Computed values

K2TlAgH4 (Imm2); PET-MAD-S 1.6 (machine-learned potential); isotropic shear modulus μ (Hill approximation): 17.09 GPa; polycrystalline Young's modulus (Hill): 41.00 GPa; highest zone-center phonon frequency of the computed cell: 1344 cm-1; Poisson's ratio (Voigt–Reuss–Hill average): 0.200; polycrystalline longitudinal sound velocity: 3.166 km s⁻¹; transverse elastic wave velocity in the polycrystal: 1.940 km s⁻¹
monoclinic Tl2HfBr2I4 (No. 12); HSE; ΔH_f: -1.14 eV per atom